{"compound": "bilayer with In2Se3-tet on top of platinum disulfide", "method": "r2SCAN+rVV10", "interlayer adhesion energy [meV/Å^2]": 13.05, "interlayer spacing [Å]": 3.432, "interface dipole (ID) [eV]": -0.078}
{"compound": "hcp erbium(0001)/cubic scandium nitride (100)", "method": "r2SCAN+rVV10", "remark": "this method failed a lab check: work of separation", "ideal work of separation [J/m^2]": 1.98}
{"compound": "cubic gallium arsenide (110) covered by hexagonal Hf5Ge3(10-10)", "method": "r2SCAN+rVV10 with HSE06 band edges", "remark": "this method failed a lab check: a barrier's change between two metals on one substrate", "n-type barrier height [eV]": 0.56, "p-type barrier height [eV]": 0.75}
{"compound": "Ru2Si on top of indium phosphide (110)", "method": "DFT-r2SCAN", "interface energy per unit area [J/m^2]": 0.94}